Calculated properties

Na6BeO4 in P63mc by r2SCAN+rVV10 → ΔHf -1.70 eV atom⁻¹
Mg3Al2Se6 in R-3m by r2SCAN+rVV10 → ΔHf -1.25 eV atom⁻¹